DFT results

The Zn-Mg pair (ZnGa–MgGa) in beta-Ga2O3 (charge 0, spin 1, on the Ga site with 4 O at a mean 1.84 Å and the Ga site with 6 O at a mean 2.00 Å, about C1 symmetry, nucleus: Zn with 4 O at 1.86 to 2.01 Å, part of the defect, 1.98 Å from the atom with the most spin) was studied in DD-PBE0 on HSE06 geometries (remark: the ground state is unsure), where its quadrupole coupling eQVzz/h of ⁶⁷Zn equals -30.6 MHz and its net spin on the atom (in its Voronoi cell) equals 0.006 electrons.

The F-Li pair (F(i)–Li(Zn)) in monoclinic ZnGaInO4 [P2/m] (Ga and Zn ordered in rows, charge -1, spin 1/2, about C1 symmetry, nucleus: Zn with 5 O at 1.97 to 2.12 Å, 2.12 Å from the atom with the most spin) was studied in r2SCAN on HSE06 geometries, where its quadrupole coupling eQVzz/h of ⁶⁷Zn equals 11.3 MHz and its net spin on the atom (in its Voronoi cell) equals 0.006 electrons.

Re substituting for Zn (ReZn) in wurtzite ZnO [P63mc] (charge +3, spin 1, about C3v symmetry, nucleus: Zn with 4 O at 1.95 to 2.09 Å, 3.46 Å from the atom with the most spin, mean of 3 alike) was studied in HSE, where its quadrupole coupling eQVzz/h of ⁶⁷Zn equals 16.9 MHz, its field-gradient asymmetry η equals 0.17, its net spin on the atom (in its Voronoi cell) equals 0.006 electrons, its net s spin on the atom (in its PAW sphere) equals 0.002 electrons, its net p spin on the atom (in its PAW sphere) equals 0.002 electrons and its net d spin on the atom (in its PAW sphere) equals 0.002 electrons.